dissociative electron ionisation of an isolated TiCl₃(NH₂) molecule giving neutral TiCl₂(NH₂), Cl⁺ and 2 outgoing electrons by ωB97M-V//ωB97X-D3(BJ) (remark: not checked against measurements) -> thermochemical reaction threshold ΔE(0 K) 16.78 eV